Simulation summary

Task: estimate the HISS result for a Pt<sub>Ni</sub> center in LiZrNiIn (F-43m, no. 216) (substituted fraction x = 1/8).
Answer: calculated max. energy gap near E<sub>F</sub> 0.682 eV and calculated highest occupied to lowest unoccupied eigenvalue gap 0.682 eV